Calculated properties

gas-phase DEA reaction CBr2I + e⁻ → CBr2⁻ + I
functional: B2GP-PLYP-D3(BJ)//ωB97X-D3(BJ)
remark: not checked against measurements
thermochemical threshold energy at 0 K: -0.14 eV

diamond-cubic Ge (space group Fd-3m), Re on Ge's site, net spin 1 μB at charge 0 and 0 μB at charge -1
functional: DFT-HSE06
remark: such values missed their lab check
relaxation energy (charge 0, from the geometry of charge -1): 0.05 eV
Huang Rhys factor (charge 0, from the geometry of charge -1): 2.4
effective phonon energy (charge 0, along the 0/-1 configuration coordinate): 20 meV
relaxation energy (charge -1, from the geometry of charge 0): 0.05 eV
Huang Rhys factor (charge -1, from the geometry of charge 0): 2.4
effective phonon energy (charge -1, along the 0/-1 configuration coordinate): 21 meV

InGaZnO4 (amorphous, quench rate = 3 K/ps), In atom (neighbours O at 2.12, 2.13, 2.16, 2.18 and 2.23 Å; nearest metal Zn at 2.90 Å; 4.95 Å from the defect) at an O vacancy (charge +1; the missing O was bonded to 1 In, 1 Ga and 1 Zn; nearest metals Ga at 1.9 Å, In at 2.1 Å, Zn at 2.2 Å, Ga at 3.6 Å and Ga at 3.7 Å)
functional: LAK on r2SCAN geometries
remark: not checked against measurements; a learned potential made the glass; the isotropic part lacks core polarization; this form is never the stable one in HSE06
isotropic ¹¹⁵In hyperfine coupling: 103 MHz
principal ¹¹⁵In hyperfine value (smallest in size): 100 MHz
principal ¹¹⁵In hyperfine value (middle in size): 100 MHz
principal ¹¹⁵In hyperfine value (largest in size): 108 MHz

amorphous In-Ga-Zn oxide (In:Ga:Zn = 1:1:4), O atom (bonded to 2 In and 2 Zn; 2.75 Å from the defect) at an O vacancy (charge +2; the missing O was bonded to 1 In and 3 Zn; nearest metals Zn at 2.0 Å, Zn at 2.3 Å, In at 2.4 Å, Zn at 2.6 Å and Zn at 3.3 Å)
functional: DFT-r2SCAN
remark: such values missed their lab check; a learned potential made the glass; the sign means little, as η is near 1
quadrupole coupling C_Q of ¹⁷O: 2.45 MHz
field-gradient asymmetry η: 0.91

monoclinic (P21/c) HfO2 with Ce on 6.25% of the cation sites, clamped to the polar phase's (001) plane at 0% biaxial strain, in its own lowest orientation, one quasi-random Hf30Ce2O64 cell
functional: r2SCAN+rVV10
remark: not checked against measurements
mean static permittivity (at fixed strain): 18.2
static permittivity normal to the film (at fixed strain, with its long axis along the film's normal and its twofold axis in the film's plane): 15.5
mean optical permittivity: 4.74
lowest principal static permittivity (at fixed strain): 15.2
middle principal static permittivity (at fixed strain): 19.3
highest principal static permittivity (at fixed strain): 20.2

a free-standing (110) film of 4 cation layers cut from tetragonal (P42/nmc) HfO2, indexed on a 3.6 × 3.6 × 5.2 Å cell, in-plane lattice relaxed, with areas as cut, bare, held to its symmetry
functional: r2SCAN+rVV10
remark: the same calculation in HSE06 missed its lab check; keeps its phase only while its symmetry is held; the k-mesh can miss a band edge
ionisation energy (from the bulk band edge, mean of both faces): 8.44 eV

dissociation of SiN(C(CH3)(NCH3))(CH3)* into Me-amd* and Si* on the Ir(111) surface, Me-amd: N,N'-dimethylacetamidinate
functional: RPBE//rev-vdW-DF2
activation barrier from the adsorbed reactant: 0.51 eV

aqueous-phase Ge–Ge cleavage reaction of Ge(GeH3)3-GeH3 (a cluster model for Ge) with F⁻, extra explicit H2O: 3, etchant: 1 mol/L, pathway: direct, no adduct
functional: PBE0-D3(BJ)/SMD//B3LYP-D4
remark: this method missed its lab check; ωB97M-V's barriers for Ge and SiGe are far above those from measured etch rates
Gibbs energy barrier at 25 °C (largest rise from the reactants or any minimum reached first): 178.3 kJ/mol
log10 of the Eyring rate per bond in s⁻¹ (25 °C, 1 mol/L of etchant): -18.4

gas-phase dissociative ionization e⁻ + Rh(acac) → Rh⁺ + acac + 2 e⁻, acac: acetylacetonato
functional: PBE0-D3(BJ)//ωB97X-D3(BJ)
remark: not checked against measurements; a ground state's spin is unsure; an atom's spin-orbit lowering may be too small
thermochemical threshold energy at 0 K: 10.74 eV

hydroxylated m-ZrO2(-111), bridging OH coverage 4.5 nm⁻², tricarbonyl(trimethylenemethane)ruthenium adsorbed on a full inhibitor layer of butanethiol (bound by BuSH + OH* → C4H9S* + H2O; 3.0 per nm²), less one molecule per cell,, surface cell area 1.33 nm²
functional: r2SCAN+rVV10
remark: not checked against measurements
molecular adsorption energy (negative if bound): -0.96 eV

β-Si3N4(0001) with 6.0 NH2 and 6.0 NH per nm², after replacing 6.0 NH2 per nm² by F, 1.50 nm² cell
functional: r2SCAN+rVV10
remark: from a provisional projection
mean F-Si ICOHP (added F bonded to 1 Si): -8.79 eV
mean F-Si bond order ICOBI (added F bonded to 1 Si): 0.65

CaF2 (space group Fm-3m), interstitial N
functional: DFT-HSE06
remark: a lower state may be missing; the guest may have taken a host atom's site; the host's gap may be too narrow; this method missed its lab check
transition level above valence band (-2/-3): 8.12 eV
transition level below conduction band (-2/-3): 1.32 eV

α-cristobalite SiO2(101) with 4.9 × 10¹⁴ NH2 groups per cm², reaction N-H* + AlMe2(OiPr) → N-AlMe(OiPr)* + CH4 (first ligand exchange), 1.63 nm² supercell
functional: RPBE//r2SCAN+rVV10
remark: not checked against measurements; the surface is metastable, as it has a lower form
adsorption energy before reaction (negative if bound): -0.47 eV
reaction energy (from the separated reactants to the separated products): -1.25 eV
reaction energy (from the separated reactants to the separated products, at the best site found): -1.37 eV
reaction energy (from the separated reactants to the adsorbed products, before desorption): -1.20 eV
desorption energy of the gaseous product: -0.05 eV

Sb at the fcc Cu Σ5 (210)[001] symmetric tilt GB, energetically preferred site, 0.86 nm² of boundary area per solute atom
functional: DFT-r2SCAN
shortest Sb-Cu distance from the solute: 2.69 Å
Bader charge of the Sb solute: 0.07 e
Voronoi volume of the Sb solute: 14.7 Å³

the reaction Rh(CO)* → Rh* + CO* on Rh(111)
functional: harmonic transition-state theory on r2SCAN+rVV10//rev-vdW-DF2
remark: the same calculation in rev-vdW-DF2 missed its lab check on barriers; the slab's lower magnetic state isn't used
log10 of the forward rate constant in s⁻¹ (200 °C): 9.6
log10 of the forward rate constant in s⁻¹ (300 °C): 10.2
log10 of the forward rate constant in s⁻¹ (400 °C): 10.6
log10 of the backward rate constant in s⁻¹ (300 °C, per site at unit coverages): 11.7

Si(110) with one chemisorbed hydrogen atom on every atop site, recoil ejection of H from the surface, outward normal impulse on an outermost hydrogen atom bound to 1 surface silicon atom, recoil energy 3.803 eV, one trajectory in a 1.25 nm² simulation cell at 0 K
functional: r2SCAN molecular dynamics
gain in potential energy (at 2.09 fs): 0.95 eV
gain in potential energy (at 4.69 fs): 2.25 eV
gain in potential energy (at 8.37 fs): 2.99 eV
gain in potential energy (at 13.33 fs): 3.29 eV

[Ru(C3H5NO2S)(H2O)3]+ in water, octahedral, doublet, ligand bound by 1 amine N, 1 carboxyl O and 1 thiol S; ligand, in any protonation state: L-cysteinate
functional: B3LYP-D4/C-PCM with no outer waters
bond length from Ru to the ligand's carboxyl O: 2.042 Å
bond length from Ru to the ligand's amine N: 2.074 Å
bond length from Ru to the ligand's thiol S: 2.243 Å
shortest bond length from Ru to water: 2.139 Å
longest bond length from Ru to water: 2.183 Å

GaN, Co_i
functional: r2SCAN with HSE06 band edges
remark: a lower state may be missing
highest stable charge: 2 e
lowest stable charge: 0.00 e

Ga2O3 in the amorphous state, O atom (bonded to 3 Ga; 2.54 Å from the defect) at interstitial H (charge -1; as a hydroxyl; nearest metals Ga at 2.4 Å, Ga at 2.4 Å, Ga at 2.8 Å, Ga at 3.2 Å and Ga at 3.4 Å)
functional: LAK on r2SCAN geometries
remark: such values missed their lab check; a learned potential made the glass; metals trap two of the electrons, and in HSE06 such forms are almost never as stable as charge +1; includes a lasting rearrangement of the glass
quadrupole coupling C_Q of ¹⁷O: 5.00 MHz

(110)-cut slab of alpha-PbO2-type TiO2 (Pbcn) with 3 cationic layers and vacuum on both sides, Miller indices referred to a 4.5 × 5.5 × 4.9 Å cell, clean surface
functional: r2SCAN+rVV10
remark: not checked against measurements
mean bond length of O bound to 2 cations (at the surface): 1.83 Å
mean Bader charge of O bound to 2 cations (at the surface): -1.03 e
mean bond length of O bound to 3 cations (at the surface): 1.95 Å
mean Bader charge of O bound to 3 cations (at the surface): -1.21 e

gaseous Hf(EtCp)(NMe2)2, name: bis(dimethylamido)(ethylcyclopentadienyl)hafnium
functional: binary-encounter-Bethe (BEB) theory on Hartree-Fock orbitals with an ωB97M-V threshold
remark: not checked against measurements; Hartree-Fock's electronic state may differ from DFT's
total electron-impact ionization cross section at 50 eV: 34.5 Å²
total electron-impact ionization cross section at 70 eV: 36.4 Å²
total electron-impact ionization cross section at 100 eV: 35.3 Å²
total electron-impact ionization cross section at 200 eV: 27.9 Å²
total electron-impact ionization cross section at 500 eV: 16.3 Å²
total electron-impact ionization cross section at 1000 eV: 9.88 Å²

hydroxylated wurtzite ZnO(0001), with 5.6 bridging OH per nm², surface O atom (bonded to 3 Zn, and to Zn of the adsorbate; level with the adsorbate-free surface's top heavy atom) beside the adsorbed product of the step O-ZnEt* + O3 → O-Zn(CH2CH2-OOOH)* (earlier: ZnEt2 binds at O-H and loses Et as C2H6), coverage 0.92 per nm²
functional: r2SCAN+rVV10
remark: the slab has an unscreened polarization field; the product may have lower forms
shortest bond length O-Zn: 2.01 Å
longest bond length O-Zn: 2.24 Å
bond length O-Zn (to the adsorbate): 1.87 Å

gas-phase dissociative ionization e⁻ + GaBr3(OMe2) → GaBr2(OMe2) + Br⁺ + 2 e⁻
functional: r2SCAN-D4//ωB97X-D3(BJ)
remark: not checked against measurements
thermochemical threshold energy at 0 K: 15.53 eV

CoSi2(111) (bare, Si-Co-Si termination), C atom (in CH3; bonded to 3 H, and to Si of the surface) of reacted ZnMe2 (split into CH3Zn (on Co) and CH3 (on Si)), surface coverage 0.91 nm⁻²
functional: PBEsol ΔSCF on r2SCAN+rVV10 geometries
remark: not checked against measurements; other products may be lower
core-level C 1s binding-energy shift (relative to C bonded to 3 H and Zn in gaseous ZnMe2, after adding the adsorbate-free surface's work function): -1.20 eV